First-principles data

The La_Hf–La_Hf center in ferroelectric orthorhombic HfO2 (charge -1, spin 1/2, about C1 symmetry, nucleus: Hf with 7 O at 2.10 to 2.15 Å, 2.13 Å from the atom with the most spin) was studied in HSE06 (remark: this charge is never the stable one; the defect's images may have set the spin's place; the electron may be partly the host's own; the isotropic part lacks core polarization), where its A_iso(¹⁷⁷Hf) equals -15.1 MHz and its ¹⁷⁷Hf anisotropic hyperfine parameter b (A∥ = a + 2b) equals -0.49 MHz.